Simulation summary

cubic perovskite BaNbO3 (Pm-3m); r²SCAN (remark: doubtful: it includes the strain energy of another functional's geometry); formation energy: -3.02 eV/atom